{"formula": "Lu2CS", "sg": "R-3m", "xc": "r2SCAN", "electronic density of states near the Fermi level (within about 0.2 eV) [states/eV per atom]": 0.028}